When a Br atom (bonded to Zn of the surface; accepting 2 H bonds from S) of reacted HBr (split into Br (on Zn) and H (on S)) on zinc-blende ZnS(110) at one H2S per top Zn, of which 1/3 have split into SH and H (coverage 0.82 per nm²) is calculated with PBEsol ΔSCF on r2SCAN+rVV10 geometries (remark: not checked against measurements; the surface is metastable, as it has a lower form; other products may be lower), the ΔBE(Br 3d5/2) vs. Br bonded to H in HBr(g) is -4.02 eV.

We ran HSE06 on r2SCAN geometries on interstitially incorporated Co in amorphous Al3O3N (charge 0, mean over cells' lowest sites) (remark: not checked against measurements; a learned potential made the glass) and found that its formation energy with μ_Co set to the energy of an isolated Co atom is -1.00 eV.